Computed values

Mn₂NiAu₃ (space group #65) was studied in GGA-PBEsol, where its formation energy equals 0.01 eV per atom.
Within HSE, CsRbBr₂I₄ (space group #166) is found to have a formation energy of -0.90 eV per atom.
Ba₂CoCuN₂ (space group #47) was studied in GGA-PBEsol (remark: doubtful: two programs disagree under PBEsol), where its formation energy equals -0.42 eV per atom.
Within WC, Sn₅C₃Ge₂ (space group #156) (remark: doubtful: it includes the strain energy of another functional's geometry) is found to have a formation energy of 0.70 eV per atom.
RbAgBr₃ (space group #87) was studied in GGA-PBEsol, where its formation energy equals -1.03 eV per atom.
KNaMgCdBi₂ (space group #25) was studied in SCAN+rVV10 (remark: doubtful: it includes the strain energy of another functional's geometry), where its formation energy equals -0.43 eV per atom.
MnAu4Mg3 (space group I4/mmm) was studied in DFT-LDA (remark: doubtful: it includes the strain energy of another functional's geometry), where its formation energy equals -0.42 eV per atom.
Eu₂YAl₆Ge₆ (space group #162) was studied in PET-OMat-S (machine-learned potential), where its formation energy equals -0.44 eV per atom.